Simulation summary

PBEsol ΔSCF on r2SCAN+rVV10 geometries predicts that a Cl atom (in Cl3Si; bonded to Si; one of 3 alike) of reacted SiCl4 (split into Cl3Si (on O) and Cl (on Hf)) on am-HfO₂ with a surface OH concentration of 6.7 per nm² (adsorbate coverage of 0.84 per nm²) (remark: its lab check passed, but had no case like this; one small patch, and a learned potential made the glass; other products may be lower) has a core-level Cl 2p3/2 binding energy (from the vacuum level of the adsorbate-free surface, calibrated to one measured line) of 205.01 eV. DFT (r2SCAN) predicts that decohesion between adjacent (210) planes in RuAl (space group Pm-3m) (remark: this method missed its lab check; r2SCAN probably overstates the clean faces' magnetism; leaves out plastic flow and lattice trapping) has a Griffith mode-I fracture toughness (lowest over the crack front's directions) of 1.29 MPa m^0.5 and a Griffith mode-I fracture toughness (highest over the crack front's directions) of 1.32 MPa m^0.5.